According to r2SCAN on HSE06 geometries, Ti_In-N_O in bixbyite indium(III) oxide (charge +1, spin 1/2, on the In site with 6 O at a mean 2.19 Å, about C1 symmetry, nucleus: In with 5 O at 2.14 to 2.22 Å and 1 N at 2.21 Å, 2.21 Å from the atom with the most spin) (remark: this charge is never the stable one) has a ¹¹⁵In nuclear quadrupole coupling constant of 112 MHz and a local spin population from Voronoi analysis of -0.006 electrons.